First-principles data

Mn$_{2}$TiS$_{4}$ (C2/m) by HSE06 (remark: doubtful: the run may have ended in a false, metastable or unconverged electronic or spin state) → D(E) averaged from about 0.2 eV below to about 0.2 eV above E$_{F}$ 0.250 states/eV per atom, near-E$_{F}$ spin polarization 70.69 %, largest local magnetic moment (spin contribution) 3.879 μ_B
Sr$_{3}$Al$_{2}$Sn$_{4}$(0 1 0) surface (C2/m), 9.1 Å film by v2-sregTM → D(E) averaged from about 0.2 eV below to about 0.2 eV above E$_{F}$ 0.343 states/eV per atom
LaPd$_{5}$Al$_{2}$ (I4/mmm) by r2SCAN → D(E) averaged from about 0.2 eV below to about 0.2 eV above E$_{F}$ 0.290 states/eV per atom
WPt$_{5}$(10-10) surface (R32), 6.9 Å film by HSE06 → D(E) averaged from about 0.2 eV below to about 0.2 eV above E$_{F}$ 0.586 states/eV per atom
LaIrZn(0 1 0) surface (Pnma), 8.3 Å film by PBEsol → D(E) averaged from about 0.2 eV below to about 0.2 eV above E$_{F}$ 0.408 states/eV per atom
MnFe$_{2}$B(1 0 0) surface (I-4), 8.3 Å film by r2SCAN → D(E) averaged from about 0.2 eV below to about 0.2 eV above E$_{F}$ 0.637 states/eV per atom, near-E$_{F}$ spin polarization -17.90 %, largest local magnetic moment (spin contribution) 3.667 μ_B
Nb$_{4}$CrN$_{5}$(1 0 0) surface (I4/m), 6.9 Å film by r2SCAN → D(E) averaged from about 0.2 eV below to about 0.2 eV above E$_{F}$ 0.405 states/eV per atom, near-E$_{F}$ spin polarization 2.33 %
AlB$_{2}$(10-11) surface (P6/mmm), 14.2 Å film by r2SCAN+D3(BJ)-ATM → D(E) averaged from about 0.2 eV below to about 0.2 eV above E$_{F}$ 0.078 states/eV per atom
Ni5Ga4Al (P4/mmm), (110) surface, 4.1 Å film by HSE06 → D(E) averaged from about 0.2 eV below to about 0.2 eV above E$_{F}$ 0.497 states/eV per atom
PdAg8 (I4/mmm) by r2SCAN → D(E) averaged from about 0.2 eV below to about 0.2 eV above E$_{F}$ 0.239 states/eV per atom
MgHf$_{2}$C(11-20) surface (R3m), 8.1 Å film by r2SCAN → D(E) averaged from about 0.2 eV below to about 0.2 eV above E$_{F}$ 0.636 states/eV per atom
CrAl4 (I4/m), (100) surface, 9.7 Å film by r2SCAN+SOC (remark: doubtful) → D(E) averaged from about 0.2 eV below to about 0.2 eV above E$_{F}$ 0.470 states/eV per atom, largest local magnetic moment (spin contribution) 3.201 μ_B, max. abs. orbital moment on a single atom 0.010 μ_B
Ir5Rh4 (I4/mmm), (100) surface, 4.0 Å film by HISS → D(E) averaged from about 0.2 eV below to about 0.2 eV above E$_{F}$ 0.616 states/eV per atom
LiLaGe$_{2}$(0 0 1) surface (Pnma), 10.8 Å film by r2SCAN → D(E) averaged from about 0.2 eV below to about 0.2 eV above E$_{F}$ 0.187 states/eV per atom
Sr$_{2}$Pd$_{2}$In$_{3}$ (C2/m) by HSEsol → D(E) averaged from about 0.2 eV below to about 0.2 eV above E$_{F}$ 0.391 states/eV per atom
SrPt2CuSi2, (10-10) film, about 11 Å thick (on the ordered crystal's own axes), with Pd for the outermost Pt by r2SCAN (remark: doubtful) → D(E) averaged from about 0.2 eV below to about 0.2 eV above E$_{F}$ 0.334 states/eV per atom
NbPt$_{2}$(1 0 0) surface (Immm), 5.6 Å film by HSE03+SOC → D(E) averaged from about 0.2 eV below to about 0.2 eV above E$_{F}$ 0.815 states/eV per atom
Ra$_{2}$Sn(1 1 1) surface (Fm-3m), 9.8 Å film by PBEsol (remark: doubtful) → D(E) averaged from about 0.2 eV below to about 0.2 eV above E$_{F}$ 0.667 states/eV per atom
ordered Hf$_{0.8}$Ti$_{0.2}$N(1 0 0) surface (I4/m), 3.5 Å film by MS1 → D(E) averaged from about 0.2 eV below to about 0.2 eV above E$_{F}$ 0.468 states/eV per atom
FeRh$_{2}$Ge(1 0 0) surface (I4/mmm), 5.9 Å film by PBEsol → D(E) averaged from about 0.2 eV below to about 0.2 eV above E$_{F}$ 0.899 states/eV per atom, near-E$_{F}$ spin polarization -47.61 %, largest local magnetic moment (spin contribution) 3.257 μ_B
Sr$_{2}$Ga$_{3}$(1 0 0) surface (Fdd2), 15.6 Å film by HSE06 → D(E) averaged from about 0.2 eV below to about 0.2 eV above E$_{F}$ 0.432 states/eV per atom
TaCoAl$_{2}$(1 1 0) surface (P4/mmm), 6.0 Å film by HSE06 → D(E) averaged from about 0.2 eV below to about 0.2 eV above E$_{F}$ 0.297 states/eV per atom, largest local magnetic moment (spin contribution) 1.704 μ_B
Mo3Ru2Ni (P-6m2) by LDA → D(E) averaged from about 0.2 eV below to about 0.2 eV above E$_{F}$ 0.868 states/eV per atom
Cu5Al2Si (I4/mmm), (100) surface, 5.6 Å film by LDA → D(E) averaged from about 0.2 eV below to about 0.2 eV above E$_{F}$ 0.386 states/eV per atom